First-principles data

Calculations on BeB4 (space group Pnma) with r2SCAN yield a calculated band gap of 0.00 eV.